Calculated properties

PtPdTe2Se2 (P2), 2 + 2 superlattice | rSCAN | electronic DOS in a window of about ±0.4 eV centered on the Fermi energy: 0.368 states/eV per atom
barium palladium arsenide BaPd₂As₂ (No. 12) | revPBE | electronic DOS in a window of about ±0.4 eV centered on the Fermi energy: 0.474 states/eV per atom